Calculated properties

Al2CrO4 (I41/amd) was studied in r2SCAN+U, where its formation energy from the elements equals -2.8 eV per atom.
Within optB86b-vdW, scandium oxychloride (Pmmn) is found to have a formation energy from the elements of -3.2 eV per atom. As measured, it has a formation enthalpy of -957.3 kJ/mol (298 K).
Within r2SCAN+U+rVV10, Cr₃H₇MnO₁₄V₃ (P1) is found to have a formation energy from the elements of -1.9 eV per atom.
Within DFT-HSE06, AlO₃Tl (Pnma) is found to have a formation energy from the elements of -1.8 eV per atom.
Within DFT-r2SCAN, Na2HgPb (F-43m) is found to have a formation energy from the elements of -0.3 eV per atom.
Na₂O₇Si₂Zn₂ (C2) was studied in DFT-r2SCAN, where its formation energy from the elements equals -2.4 eV per atom.
BC₃Li₂ (Fmmm) was studied in DFT-PBE, where its formation energy from the elements equals -0.2 eV per atom.
Within DFT-r2SCAN, Be₁₇Ta₂ (R3̄m) is found to have a formation energy from the elements of -0.2 eV per atom.
LaO₆SrTi₂ (I4̄2m) was studied in DFT-r2SCAN, where its formation energy from the elements equals -3.5 eV per atom.
Within DFT-r2SCAN, Cl₂PtS₂Tl₄ (Pbam) is found to have a formation energy from the elements of -0.8 eV per atom.
Al₂CaGe₂ (P3̄m1) was studied in DFT-PBE, where its formation energy from the elements equals -0.4 eV per atom.
CuIn5Se4S4 (F-43m) was studied in r2SCAN+rVV10, where its formation energy from the elements equals -0.7 eV per atom.
CoNi₂Si (F4̄3m) was studied in DFT-r2SCAN, where its formation energy from the elements equals -0.3 eV per atom.
Within DFT-r2SCAN, BiLiO₆Tc₂ (R3̄) is found to have a formation energy from the elements of -1.6 eV per atom.
Within r2SCAN+U, MnTaBr6 (P-31m) is found to have a formation energy from the elements of -1.1 eV per atom.
Within DFT-r2SCAN, Rh2MnSi (Fm-3m) is found to have a formation energy from the elements of -0.7 eV per atom.
LiBF4 (Cc) was studied in DFT-r2SCAN, where its formation energy from the elements equals -3.2 eV per atom. Measurements on LiBF4 (P3121) find a formation enthalpy of -1838.4 kJ/mol (298 K).
Within DFT-r2SCAN, RbGd2CuSe4 (Cmcm) is found to have a formation energy from the elements of -1.7 eV per atom.
La₆NiSnZn (Immm) was studied in DFT-r2SCAN, where its formation energy from the elements equals -0.3 eV per atom.
KH2AsO2 (Imm2) was studied in DFT-HSE06, where its formation energy from the elements equals -0.8 eV per atom.
F₁₃Rh₂ (P1̄) was studied in DFT-r2SCAN, where its formation energy from the elements equals -1.3 eV per atom.
Within DFT-r2SCAN, Sr(OH)Cl·H2O (Cm) is found to have a formation energy from the elements of -1.8 eV per atom.
titanium(III) oxychloride (Pmmn) was studied in r2SCAN+rVV10, where its formation energy from the elements equals -2.7 eV per atom. Measurements on TiOCl (Pmmn) find a formation enthalpy of -761.5 kJ/mol (FeOCl type, 298 K).
ditellurium chloride (Pnma) was studied in HSEsol, where its formation energy from the elements equals -0.3 eV per atom.